DFT results

| Crystal | Symmetry | Theory | E_form [eV atom⁻¹] |
|---|---|---|---|
| NbAs | #187 | r²SCAN+rVV10 | -0.81 |